formula, system, functional, remark, E(solute at its most stable site on either fracture surface) − E(solute on an interstitial site in bulk Mo) [eV]
O at the Σ5 (001) twist grain boundary in bcc Mo, one solute atom per 0.99 nm², r2SCAN, not checked against measurements, -3.90